Computed values

| compound | space group | system | functional | electronic density of states near the Fermi level (within about 0.4 eV) [states/eV per atom] |
|---|---|---|---|---|
| MgYAg6 | C2/m | Hf substituting for Y, 1 in 4 | GAM | 0.375 |
| NbMoSe₄ | - | neutral missing Mo atom in a sheet, 36-atom cell | optB88-vdW | 0.547 |